Crystal  System  Method  Remark  Result
m-HfO$_{2}$ (space group P21/c) with substitutional Al at 3.12% and Y at 3.12% of cation sites plus charge-compensating vacancies at 1.56% of O sites  unstressed, disorder represented by a single Hf$_{30}$AlYO$_{63}$ quasirandom cell  DFT-HSE06  not checked against measurements  computed band gap (counting any defect levels) 5.53 eV
a bilayer of GaSe-type Ga2SSe (Se-Ga-Ga-S from the bottom) on PtSe2 in AbC BccB stacking  sites lettered from the bottom, anions in capitals, strained to a common lattice  HSE06 on r2SCAN+rVV10 geometries  not checked against measurements  computed band gap 1.87 eV
bilayer of HfSSe (Se-Hf-S from the bottom) on HfSSe (S-Hf-Se from the bottom) in AbC BcA stacking  atomic planes listed from the bottom, A/B/C for anions and a/b/c for cations  rev-vdW-DF2 with spin-orbit coupling  not checked against measurements  computed band gap 0.46 eV
P42/nmc-phase HfO$_{2}$ whose cation sites are 12.5% La and whose O sites are 3.12% vacant, the vacancies compensating the dopant  +2% biaxial strain relative to the polar phase's (001) plane, lowest-energy orientation for this phase, one Hf$_{28}$La$_{4}$O$_{62}$ SQS cell  HSE06 on r2SCAN+rVV10 geometries  not checked against measurements; the tetragonal cell is distorted, and is tetragonal only on average  computed band gap (counting any defect levels) 5.71 eV